First-principles data

ScPt₃(110) on top of tantalum phosphide (001); r²SCAN+rVV10 (remark: the work of separation and contact potential missed their lab checks); ideal work of separation (W_sep) 3.34 J/m^2; ΔΦ (ScPt₃ relative to TaP) 0.41 eV
Fd-3m ZrW2(111) on Fdd2 PdF4(100); r²SCAN+rVV10 (remark: this method failed a lab check: work of separation); ideal work of separation (W_sep) 9.12 J/m^2